Computed values

NbNiGe (P4/nmm, #129); PET-OMat-S (machine-learned potential) (remark: without LO-TO splitting); ω_max(Γ): 295 cm^-1
half-Heusler ScRhTe; optB88-vdW; V/N: 21.3 Å^3/atom
Sr8PtAu (C2/m); PBEsol; V/N: 44.8 Å^3/atom
Mg5ZnO6 (P-6m2), +1% biaxial strain in the (11-20) plane; PET-OMAD-S (machine-learned potential); strain energy: 1.188 meV/atom; ⟨σ∥⟩ (tension positive): 1.709 GPa